LiIn$_3$ (No. 221) (constrained to the YIn$_3$ lattice) was studied in PW91, where its bulk modulus B$_0$ equals 25 GPa.
Cu (Fm-3m) was studied in PBEsol, where its bulk modulus B$_0$ equals 173 GPa. When Cu (Fm-3m) is measured, the bulk modulus is 140 GPa (293 K, soft).